Calculations on LaSeH in P-6m2, No. 187 (on the lattice of LuSeH) with SCAN yield an E_onset (α = 10 μm⁻¹) of 3.481 eV, an optical reflectivity at a wavelength of 589 nm of 26.32 %, a RI at 589 nm of 3.107, an extinction coefficient k at 589 nm of 0.000, a RI at 193 nm of 2.104 and an extinction coefficient k at 193 nm of 2.317.